Simulation summary

formula	space group	system	lab value	method	remark	minimum direct G0W0 band gap (HSE06 starting point) [eV]	G0W0 offset of the lowest direct gap above the band gap (HSE06 starting point) [eV]
cubic CdS	F-43m	start: HSE06	band gap 2.4 eV (sphalerite)	G0W0@HSE06	-	2.66	0.00
Dy2Se3	Pnma	start: HSE06	-	G0W0@HSE06	4f levels left out	1.33	0.00
Si2Se	Cmcm	start: HSE06	-	G0W0@HSE06	-	1.04	0.00
GeAs4Te8	F-43m	start: HSE06	-	G0W0@HSE06	-	0.86	0.56